Computed values

PBEsol predicts that the (110) surface of AuPt (space group P4/mmm) (9.9 Å film) has an average nearest-neighbor distance ⟨dNN⟩ of 2.784 Å, a distance between the top and bottom atomic planes of the slab of 8.082 Å and a minimum distance between any two atoms of 2.745 Å.